Simulation summary

compound  system  theory  remark  vertical trap level above EV of Si0.25Ge0.75, charge state -3 → -2 [eV]  ΔQ = (Σ mi ΔR_i²)^½ between charge states -2 and -3 [amu^½ Å]
vacancy on the Si site near the interface of SiO2 and relaxed Si0.25Ge0.75 (001)  1.0 Å into the Si0.25Ge0.75 from interface 1, at a site bonded to 1 Ge + 1 O + 2 Si  HSE  one site in one model; one charge is only metastable; the defect moves or rebonds away from this site; includes a wider rearrangement of the stack; its rebonding leaves an atom further out short of a bond; not converged with the cell's size; this method missed its lab check; includes rebonding  0.78  25.7